Calculated properties

Crystal & Space group & System & Method & Remark & Result \\
\hline
MoSi2 & I4/mmm & Ti migration by the interstitial mechanism & RPBE on r²SCAN geometries & not checked against measurements & migration barrier (within the (001) plane) 1.14 eV; migration barrier (in all three dimensions) 2.91 eV \\
BN & F-43m & diffusion of the Ga_B-V_B complex, path: the lowest for long-range travel, charge -3 & HSE06 & not checked against measurements & migration barrier 3.33 eV; migration volume (positive if pressure raises the barrier) 0.2 Å³; slope of the migration barrier with tensile biaxial strain in the (001) plane (minimum over orientations) -124 meV/%; slope of the migration barrier with tensile biaxial strain in the (001) plane (maximum over orientations) 186 meV/%; slope of the migration barrier with tensile strain under uniaxial stress along [110] (minimum over orientations) -80 meV/%; slope of the migration barrier with tensile strain under uniaxial stress along [110] (maximum over orientations) 106 meV/% \\
Rh-site vacancy at the Rh/Si-terminated surface of the MnP-type RhSi(010) slab & - & ideal cut & PBEsol & the same calculation in r2SCAN missed its lab check on pure metals' adatoms & migration barrier (along [100]) 1.04 eV; activation energy of diffusion, formation plus migration (along [100], stoichiometric crystal at 300 °C) 1.89 eV \\
zinc blende Si0.5Ge0.5 & - & vanadium diffusing interstitially, an ordered alloy, path: the lowest for long-range travel, charge +2 & HSE06 & not checked against measurements & migration barrier 1.43 eV; migration volume (positive if pressure raises the barrier) 8.4 Å³; slope of the migration barrier with tensile biaxial strain in the (001) plane (minimum over orientations) -63 meV/%; slope of the migration barrier with tensile biaxial strain in the (001) plane (maximum over orientations) -46 meV/%; slope of the migration barrier with tensile strain under uniaxial stress along [110] (minimum over orientations) -43 meV/%; slope of the migration barrier with tensile strain under uniaxial stress along [110] (maximum over orientations) -2 meV/% \\
bcc Nb & - & N diffusing interstitially, path: the lowest for long-range travel & PBEsol & an unconfirmed saddle & migration barrier 1.48 eV \\
Al adatom on the Al-terminated D0_22 Al3Hf(001) surface & - & top atoms shifted to the lowest form found in the cut's own cell & RPBE & the same calculation in r2SCAN missed its lab check on pure metals' adatoms & migration barrier 0.74 eV; activation energy of diffusion, formation plus migration (stoichiometric crystal at 300 °C) 0.95 eV; migration barrier counted from the lowest metastable state on its path 0.48 eV \\
Al adatom on Al-terminated θ-CuAl2(001) & - & ideal cut, lowest-energy termination & r²SCAN & this method missed its lab check on pure metals' adatoms & migration barrier 0.37 eV; activation energy of diffusion, formation plus migration (stoichiometric crystal at 300 °C) 0.94 eV; migration barrier counted from the lowest metastable state on its path 0.06 eV \\
4H-SiC & P63mc & B diffusing interstitially, path: the lowest for long-range travel within one plane, charge +1 & r²SCAN & not checked against measurements & migration barrier 0.99 eV; migration volume (positive if pressure raises the barrier) 7.7 Å³; slope of the migration barrier with tensile biaxial strain in the (001) plane -118 meV/%; slope of the migration barrier with tensile strain under uniaxial stress along [100] (minimum over orientations) -86 meV/%; slope of the migration barrier with tensile strain under uniaxial stress along [100] (maximum over orientations) -28 meV/% \\
Ru & P63/mmc & point defect V_Ru & r²SCAN & this method missed its lab check on diffusion in compounds, but not in pure metals & migration barrier (in the basal plane) 2.39 eV; activation energy of diffusion, formation plus migration (in the basal plane) 5.27 eV; migration barrier (along c) 2.39 eV; activation energy of diffusion, formation plus migration (along c) 5.27 eV \\
Zr & P63/mmc & Cu migration by the vacancy mechanism, on Zr's site, paired with a vacancy of Zr & optB86b-vdW on r²SCAN geometries & not checked against measurements & migration barrier (within the (001) plane) 0.81 eV; upper bound on the migration barrier (in all three dimensions) 0.87 eV; top of the highest hop in which the guest moves (above the lowest guest-vacancy pair) 0.81 eV; solute-vacancy binding energy (positive if they attract) 0.07 eV \\
diffusion of the Al self-interstitial along the Σ5 (310)[001] symmetric tilt grain boundary in CsCl-type IrAl & - & - & PBEsol & not checked against measurements & migration barrier (along [001]) 1.28 eV \\
Re & P63/mmc & Al diffusion by exchange with a vacancy, on Re's site, paired with a vacancy of Re & r²SCAN & not checked against measurements & migration barrier (in all three dimensions) 1.71 eV; top of the highest hop in which the guest moves (above the lowest guest-vacancy pair) 1.20 eV; solute-vacancy binding energy (positive if they attract) 0.17 eV \\
Ti adatom on Al-terminated Cmmm Al2Ti(110) & - & ideal cut, lowest-energy termination, with the a axis shorter than b & RPBE & the same calculation in r2SCAN missed its lab check on pure metals' adatoms; its lowest form is Ti on Al's site plus Al adatom; a lower path may exist; may not be converged with the cell's size; uses lower magnetic states in which it wasn't relaxed; this ideal face wouldn't be stable in equilibrium & migration barrier (across [001]) 1.52 eV; activation energy of diffusion, formation plus migration (across [001], stoichiometric crystal at 300 °C) 2.19 eV; saddle-point energy relative to the unreconstructed defect (across [001]) 1.33 eV \\
anatase TiO2 & I41/amd & N migration by the interstitial mechanism, path: the lowest for long-range travel, charge +3 & PBEsol & not checked against measurements & migration barrier 1.51 eV; migration volume (positive if pressure raises the barrier) 0.2 Å³; slope of the migration barrier with tensile biaxial strain in the (001) plane 29 meV/%; slope of the migration barrier with tensile strain under uniaxial stress along [100] (minimum over orientations) -44 meV/%; slope of the migration barrier with tensile strain under uniaxial stress along [100] (maximum over orientations) 68 meV/% \\
Al3Sc & Pm-3m & Ta diffusion by exchange with a vacancy, on Al's site, paired with a vacancy of Al & optB86b-vdW on r²SCAN geometries & not checked against measurements; sensitive to the numerical settings; activation energies built on it missed their lab check & migration barrier (in all three dimensions) 1.42 eV; top of the highest hop in which the guest moves (above the lowest guest-vacancy pair) 1.42 eV \\
monoclinic Ga2O3 & - & Pt diffusing interstitially, path: the lowest for long-range travel along one line, charge +2 & PBEsol & not checked against measurements & migration barrier 1.12 eV \\
Al2Y & Fd-3m & interstitial Al & r²SCAN & this method missed its lab check on diffusion in compounds & migration barrier 0.27 eV; activation energy of diffusion, formation plus migration (stoichiometric crystal at 300 °C) 4.13 eV \\
NbC & Fm-3m & Co diffusion by exchange with a vacancy, on C's site, paired with a vacancy of C & PBEsol on r²SCAN geometries & not checked against measurements; the ideal crystal is unstable in this method; activation energies built on it missed their lab check & migration barrier (in all three dimensions) 2.37 eV; top of the highest hop in which the guest moves (above the lowest guest-vacancy pair) 1.38 eV \\
2H-AlN & - & H diffusing interstitially, path: the lowest for long-range travel along one line, charge -1 & PBEsol & not checked against measurements & migration barrier 1.67 eV; migration volume (positive if pressure raises the barrier) 0.4 Å³; slope of the migration barrier with tensile biaxial strain in the (001) plane -191 meV/%; slope of the migration barrier with tensile strain under uniaxial stress along [100] -67 meV/% \\
adatom of silicon on the I4/mmm Pt2Si(101) surface with platinum as the topmost layer & - & ideal cut, lowest-energy termination & PBEsol & the same calculation in r2SCAN missed its lab check on pure metals' adatoms; this ideal face wouldn't be stable in equilibrium & migration barrier (along [010]) 0.48 eV; activation energy of diffusion, formation plus migration (along [010], stoichiometric crystal at 300 °C) 1.40 eV; migration barrier (across [010]) 0.48 eV; activation energy of diffusion, formation plus migration (across [010], stoichiometric crystal at 300 °C) 1.40 eV \\
Ni2Si & Pnma & complex of one Ni atom on an Si site and one Si vacancy & RPBE & the same calculation in r2SCAN missed its lab check on diffusion in compounds & migration barrier (along b) 1.01 eV; activation energy of diffusion, formation plus migration (along b, stoichiometric crystal at 300 °C) 2.70 eV; migration barrier counted from the lowest metastable state on its path (along b) 0.97 eV \\
CoSi2 & Fm-3m & Ta diffusing interstitially & PBEsol on r²SCAN geometries & not checked against measurements & migration barrier (in all three dimensions) 2.85 eV; solution energy at the highest saddle (against bulk Ta) 3.12 eV \\
the Si vacancy on Si-terminated CsCl-type OsSi(111) & - & ideal cut, lowest-energy termination & r²SCAN & this method missed its lab check on pure metals' adatoms; this ideal face wouldn't be stable in equilibrium; uses lower magnetic states in which it wasn't relaxed & migration barrier 0.31 eV; activation energy of diffusion, formation plus migration (stoichiometric crystal at 300 °C) 2.32 eV \\
surface vacancy on fcc Al(111) & - & in a larger cell of 150 sites, ideal cut & r²SCAN & this method missed its lab check on pure metals' adatoms & migration barrier 0.59 eV \\